DFT results

formula & symmetry & case & method & band gap of the bands used, in HSE06 with spin-orbit coupling [eV] \\
\hline
CsGaGe28P4 & F-43m & temperature: 300, bands: hse06, carriers: electrons, doping: 19 & r²SCAN's bands fitted to HSE06's (with spin-orbit coupling) & 0.95 \\